First-principles data

According to r²SCAN+rVV10, Rb5RuO4 (space group P4/nmm) has a magnetization M of 0.00 μB/atom.
According to r²SCAN, cubic Laves phase LuCo2 (space group Fd-3m) has a magnetization M of 0.73 μB/atom.
According to r²SCAN+U, rhombohedral NiCo2AsO6 (space group R3) has a magnetization M of 0.00 μB/atom.
According to r²SCAN+U, monoclinic NiMn2(PO4)3 (space group C2) has a magnetization M of 0.00 μB/atom.
At the r²SCAN level, rhombohedral Y2MnAl3 (space group R-3m) shows a magnetization M of 0.59 μB/atom.
According to r²SCAN+U, monoclinic Ca2CuTeO6 (space group P2_1/c) has a magnetization M of 0.00 μB/atom.
At the r²SCAN level, orthorhombic Cr5Rh6Al (space group Immm) shows a magnetization M of 0.00 μB/atom.
According to r²SCAN, rhombohedral Hf2Mn3Ni (space group R-3m) has a magnetization M of 1.29 μB/atom.
At the r²SCAN level, cubic Fe2MnSb (space group Fm-3m) shows a magnetization M of 0.00 μB/atom.
At the r²SCAN+rVV10 level, tetragonal Rb2IrBrCl5 (space group I4mm) shows a magnetization M of 0.11 μB/atom.
According to r²SCAN+U, triclinic Mo2O2(PO4)(P2O7) (space group P-1) has a magnetization M of 0.06 μB/atom.
At the r²SCAN level, monoclinic plutonium(IV) selenite (Pu(SeO3)2) (space group P2_1/c) shows a magnetization M of 0.44 μB/atom.
At the r²SCAN+U level, AgCrNpO6 (space group P-31c) shows a magnetization M of 0.22 μB/atom.
At the r²SCAN+U level, orthorhombic BaCoO2Br (space group Cmcm) shows a magnetization M of 0.00 μB/atom.
According to r²SCAN, MgCrTiS4 (space group Imma) has a magnetization M of 0.57 μB/atom.
According to r²SCAN+U, Na2CaMoF8 (space group Pmmm) has a magnetization M of 0.17 μB/atom.
According to r²SCAN+U+rVV10, tetragonal Tl4Mn3Cl10 (space group I4/mmm) has a magnetization M of 0.00 μB/atom.
According to r²SCAN+U, triclinic Li2MnO2F (space group P-1) has a magnetization M of 0.00 μB/atom.
At the r²SCAN+U level, Ba3Ti2TaO9 (space group P-3m1) shows a magnetization M of 0.07 μB/atom.
According to r²SCAN+U, monoclinic LiCe2Cl6 (space group P2_1/c) has a magnetization M of 0.33 μB/atom.
According to r²SCAN, tetragonal Rb2BaOs2O7 (space group I4/mmm) has a magnetization M of 0.00 μB/atom.
At the r²SCAN+rVV10 level, monoclinic CaCe2I6 (space group C2/m) shows a magnetization M of 0.00 μB/atom.
At the r²SCAN level, rhombohedral V6Mn7 (space group R-3m) shows a magnetization M of 0.49 μB/atom.
At the r²SCAN+U+rVV10 level, monoclinic Fe2IrBr8 (space group Cm) shows a magnetization M of 0.00 μB/atom.